Computed values

Calculations on the reaction Rh(EtCp)(chd)* → Rh(cyclo[CH2CHCHCHCHCH])(EtCp)* + H* on Rh(211) (chd: 1,3-cyclohexadiene) with r2SCAN+rVV10//rev-vdW-DF2 (remark: this method puts whole depositions too far uphill; a bond is so stretched that an adsorbate may be little more than its pieces; the slab's lower magnetic state isn't used) yield a Δ_rE for separately adsorbed species of -1.86 eV.
With HSE06 on r2SCAN geometries, we obtain for an O atom (bonded to 1 Ga and 2 Zn at 1.78 to 1.95 Å) in low-density a-InGaZnO4 (ρ = 5.53 g/cm³) (melt-quench model no. 8, without defects) (remark: such values missed their lab check; a learned potential made the glass) a C_Q(¹⁷O) of 5.38 MHz.
Calculations on Pb replacing Ga in ZB AsGa (1E20 defects/cc, defect charge +1, free-carrier scattering off) with PBEsol (partly with r2SCAN force constants) + T-matrix and Boltzmann transport (remark: the same calculation in r2SCAN missed its lab check on dopants that give free carriers; the defect's scattering is probably a little low; from a small supercell, whose images affect the defect strongly) yield a mode-averaged phonon-defect scattering rate at 0.5 THz with only the interatomic force constants (IFCs) perturbed of 0.0049 ns⁻¹, a mode-averaged phonon-defect scattering rate at 1 THz with only the interatomic force constants (IFCs) perturbed of 0.12 ns⁻¹, a mode-averaged phonon-defect scattering rate at 1.5 THz with only the interatomic force constants (IFCs) perturbed of 1.7 ns⁻¹, a mode-averaged phonon-defect scattering rate at 2 THz with only the interatomic force constants (IFCs) perturbed of 29 ns⁻¹, a mode-averaged phonon-defect scattering rate at 3 THz with only the interatomic force constants (IFCs) perturbed of 14 ns⁻¹ and a mode-averaged phonon-defect scattering rate at 4 THz with only the interatomic force constants (IFCs) perturbed of 0.91 ns⁻¹.
With ωB97M-V/SMD//B3LYP-D4 with no outer waters, we obtain for the aqueous conversion of [Ta(NO2)(OH)4(H2O)] (distorted octahedral, singlet, ligand bound by 1 O) to [Ta(NO2)(OH)4] (octahedral, singlet, ligand bound by 2 O) (balanced by liquid water; ligand, in any protonation state: nitrite) (remark: not checked against measurements) a ΔG° at 25 °C of 10.5 kJ/mol.
With transition-state theory on r2SCAN+rVV10, we obtain for the reaction O-H* + HfCpCl3 → O-Hf(C5H5)Cl2* + HCl (HfCpCl3 = trichloro(cyclopentadienyl)hafnium) on Cu2O(100) with 5.6 bridging OH per nm² (a model of copper's native oxide) (1.43 nm² cell, gas at 10 Pa) (remark: this method missed its lab check on sticking probabilities) a lg(k_rev/s⁻¹), T = 250 °C of 10.0 and a log10 of the reactive sticking coefficient at 250 °C of 0.0.
Calculations on the reaction CrOBr2⁺(g) → CrOBr(g) + Br⁺(g) with ωB97M-V//ωB97X-D3(BJ) (remark: not checked against measurements; spin-contaminated) yield a fragmentation energy at 0 K of 4.20 eV.
Calculations on water-induced Si–O bond scission in aqueous Si(OSiH3)F2-OSiH3 (a molecular model of SiO2) (associative reaction in pure water with 3 more waters included explicitly) with r2SCAN-D4/SMD//B3LYP-D4 (remark: this method missed its lab check) yield a Gibbs free energy of the fourth transition state (Si-O bond cleavage) relative to the separated reactants at 25 °C of 41.7 kJ/mol and a G_rel of the product complex (25 °C, reference: infinitely separated reactants) of 20.1 kJ/mol.
Calculations on the reaction CHCHCCH* → C2H2* + CHC* on Mo(110) with r2SCAN+rVV10//rev-vdW-DF2 (remark: the same calculation in rev-vdW-DF2 missed its lab check) yield an E_TS − E_IS, with the adsorbed reactant as initial state of 0.40 eV.
Calculations on the gas-phase reaction e + MoO2ClBr → MoOClBr + O⁺ + 2e with B2GP-PLYP-D3(BJ)//ωB97X-D3(BJ) (remark: not checked against measurements) yield a thermodynamic energy threshold E_thr at 0 K of 20.06 eV.
With r2SCAN+rVV10 + harmonic transition-state theory on rescaled rev-vdW-DF2 geometries and vibrations, we obtain for N out-diffusion at the Ru(0001) surface (surface coverage of 10.5 N atoms per nm², 6 per supercell, most weakly adsorbed atom going from its most favorable site no deeper than 2.15 Å to its most favorable surface site, the rest left on the surface) (remark: not checked against measurements) a log₁₀(k/s⁻¹) at 200 °C of -1.7, a log₁₀(k/s⁻¹) at 300 °C of 0.9 and a log₁₀(k/s⁻¹) at 400 °C of 2.7.
Calculations on L1₂-ordered AgPt3 (monocrystalline with (001) top facet, current flow along [100], zero surface specularity) with r2SCAN + a Boltzmann size-effect model (remark: not checked against measurements; its bulk resistivity comes from a calculation that missed its lab check) yield a thin-film resistivity at 295 K and 5 nm thickness of 15.8 μΩ·cm, a thin-film resistivity at 295 K and 10 nm thickness of 12.9 μΩ·cm and a thin-film resistivity at 295 K and 20 nm thickness of 11.1 μΩ·cm.
Calculations on the gas-phase reaction NI2 → NI + I with CCSD(T)//PBE0-D3(BJ) (remark: not checked against measurements) yield a bond dissociation energy at 298 K (as an enthalpy) of 124.0 kJ/mol.
Calculations on the gas-phase reaction AlH2I → AlH2 + I with PBE0-D3(BJ) (remark: not checked against measurements) yield a heat of reaction, ΔH, at 298 K of 344.0 kJ/mol and a ΔrS at 298 K, 1 bar of 121 J/(mol K).
Calculations on TiO2 in the rutile structure with Y on 2 of the Ti sites and 1 O site left vacant in 8 formula units (lowest arrangement found, (110) film clamped to the lattice of SnO2, space group Imm2, the ideal rutile cell's axes a ≤ b) with PBEsol on r2SCAN+rVV10 geometries (remark: not checked against measurements; for one orientation of the dopants) yield an average titanium Born charge along a of 5.17 e, a bb component of the Born effective charge tensor averaged over Ti sites of 5.17 e, a mean Born effective charge Z*_cc of Ti of 5.91 e, an average yttrium Born charge along a of 4.10 e, a bb component of the Born effective charge tensor averaged over Y sites of 4.10 e and a mean Born effective charge Z*_cc of Y of 4.69 e.
Calculations on the reaction Si-CH3 + HCl → Si-Cl + CH4 of one molecule with one Si-CH3 bond in hydrogenated amorphous silicon carbide (SiC:H) with 42% H (modelled as Si40C44H60) (at one 1.89 Å bond picked as typical, with the attacked Si bonded to 4 C, and the leaving C to 3 H and 1 Si at angles of 111°, 111° and 112° to the bond) with r2SCAN+rVV10 (remark: this method missed its lab check on reaction energies; the glass is a bond-switching model) yield a ΔG_r (byproduct removed to the gas phase, T = 25 °C, p_i = 1 bar for every gas) of -1.18 eV, a ΔG_r (byproduct removed to the gas phase, T = 400 °C, p_i = 1 bar for every gas) of -1.13 eV and a ΔG_r (byproduct removed to the gas phase, T = 900 °C, p_i = 1 bar for every gas) of -1.04 eV.
With r2SCAN+rVV10, we obtain for 2D GeSe (monolayer, SnS prototype) (at +1% biaxial strain, uniform polarization reversal at fixed lattice, s is the path length over all atoms) (remark: not checked against measurements) an off-centre displacement of the metal atoms along the armchair axis at s = 0.19 Å of 0.52 Å, an off-centre displacement of the metal atoms along the armchair axis at s = 0.42 Å of 0.37 Å, an off-centre displacement of the metal atoms along the armchair axis at s = 0.64 Å of 0.22 Å, an off-centre displacement of the metal atoms along the armchair axis at s = 0.94 Å of 0.04 Å and an off-centre displacement of the metal atoms along the armchair axis at s = 1.18 Å of 0.00 Å.
With rev-vdW-DF2, we obtain for the reaction TaCp(CO)2* → Ta(CO)2* + (Cp)* on Si-terminated TaSi2(10-12) (remark: this method puts whole depositions too far uphill; the surface itself rearranges) a Δ_rE for separately adsorbed species of 1.14 eV.
Calculations on a Ni substitutional in Si-I (charge -1, spin 1/2, about Cs symmetry, nucleus: Ni with 4 Si at 2.23 to 2.27 Å, part of the defect and with the most spin) with PBEsol on HSE06 geometries (remark: transition-metal guests' couplings missed their lab check; not the lowest state that a search found; the ground state is unsure; the orbital term is left out, and may be large) yield an axial nickel-61 hyperfine coupling constant b (convention A∥ = a + 2b) of 21.6 MHz.
With DFT-r2SCAN, we obtain for an O atom (of a hydroxyl; neighbours Zn at 2.01 Å (which has 5 O), In at 2.25 Å (4 O); H at 0.981 Å; 0.98 Å from the defect) at interstitial H (charge -1; as a hydroxyl; nearest metals Zn at 2.4 Å, Zn at 2.4 Å, Zn at 2.6 Å, In at 2.9 Å and In at 3.0 Å) in amorphous 2:1:2 indium-gallium-zinc oxide (remark: such values missed their lab check; a learned potential made the glass; it may ionize in a larger cell; metals trap two of the electrons, and in HSE06 such forms are almost never as stable as charge +1; includes a lasting rearrangement of the glass; the sign means little, as η is near 1) a C_Q(¹⁷O) of -5.64 MHz and a η_Q of 0.97.
With DFT-HSE06, we obtain for Sr on Ga's site in wurtzite GaN (P63mc) (in its lowest form at each charge) (remark: not checked against measurements) a lowest principal elastic dipole moment at charge +1 and E_F = E_v (positive sign: defect expands the lattice) of 17.2 eV, a middle principal elastic dipole moment at charge +1, Fermi level at VBM (sign convention: positive expands the crystal) of 21.7 eV and a highest elastic dipole principal value for the defect with charge +1, Fermi level at the top of the valence band (expansion positive) of 22.0 eV.
With B2GP-PLYP-D3(BJ)//ωB97X-D3(BJ), we obtain for the dissociation of MoF2Cl into MoF2 and Cl in the gas phase (remark: not checked against measurements) a bond strength (BDE, 0 K) of 4.16 eV.
With HSE06 on r2SCAN geometries, we obtain for an O atom (bonded to 2 In, 1 Ga and 1 Zn; 3.88 Å from the defect) at interstitial H (charge +1; as a hydroxyl; nearest metals In at 2.6 Å, Zn at 2.6 Å, In at 2.6 Å, In at 2.6 Å and In at 2.7 Å) in amorphous 5:1:3 indium-gallium-zinc oxide (remark: such values missed their lab check; a learned potential made the glass) a C_Q(¹⁷O) of 1.97 MHz.
With DFT-r2SCAN, we obtain for an O atom (bonded to 3 Ga; 3.99 Å from the defect) at an O vacancy holding one H (charge -1; as H on metal; the missing O was bonded to 3 Ga; nearest metals Ga at 1.5 Å, Ga at 1.7 Å, Ga at 2.1 Å, Ga at 3.2 Å and Ga at 3.4 Å) in amorphous oxide of Ga and Zn in the atomic ratio 5:1 (remark: such values missed their lab check; a learned potential made the glass; metals trap two of the electrons, and in HSE06 such forms are almost never as stable as charge +1) a C_Q(¹⁷O) of 5.83 MHz and a η_Q of 0.78.
With r2SCAN+rVV10//rev-vdW-DF2, we obtain for surface-bound CH3 on the mixed Ru/Si-terminated (110) plane of RuSi with the CsCl crystal structure (simulation cell of 0.97 nm² in the surface plane) (remark: not checked against measurements) an E_ads per adsorbate at 10.3 nm⁻² (average, negative = bound) of -1.45 eV.